We ran r2SCAN on Fe1 O6 Sr3 [#14] and found that its heat of formation is -2.29 eV atom⁻¹.
We ran r2SCAN on B2 Ca1 Pt8 Sr1 [#191] and found that its heat of formation is -0.73 eV atom⁻¹.